Q: What does transition-state theory on optB88-vdW//r2SCAN+rVV10 (no better than guessing on published processes) give for the initial uptake of tricarbonyl(1,3-cyclohexadiene)ruthenium with no inhibitor on amorphous WO3 (a proxy for native W oxide) versus amorphous SiO2 at OH surface densities of 4.1 and 4.1 nm⁻² respectively (precursor gas at 10 Pa) (remark: r2SCAN+rVV10 missed its lab check on sticking probabilities; first steps on ideal surfaces, not a film's selectivity; one patch of a glass that a learned potential made; the limits are for a further step that takes 1 s or no time; the slab has a lower form; this approach missed its lab check on selectivity; uptake on SiO2 may be too low; uptake on oxidised W may be too high)?
A: The lower limit of log10 of the uptake rate on oxidised W over that on SiO2 (150 °C) is -7.3, the lower limit of log10 of the uptake rate on oxidised W over that on SiO2 (250 °C) is -8.4, the lower limit of log10 of the uptake rate on oxidised W over that on SiO2 (350 °C) is -7.3, the upper limit of log10 of the uptake rate on oxidised W over that on SiO2 (150 °C) is 4.6, the upper limit of log10 of the uptake rate on oxidised W over that on SiO2 (250 °C) is 5.2 and the upper limit of log10 of the uptake rate on oxidised W over that on SiO2 (350 °C) is 4.1.